| crystal | space group | experiment | theory | relative permittivity ε_r (electronic contribution, averaged over directions) | long-wavelength index of refraction (isotropic average) | signed birefringence (n_ε − n_ω) |
|---|---|---|---|---|---|---|
| C | Fd-3m | electronic permittivity = 5.7 (diamond), refractive index = 2.417 (diamond, visible light); C (graphite, P63/mmc): size of the birefringence = 0.5 (single crystal) | PBEsol | 5.796 | 2.408 | 0.000 |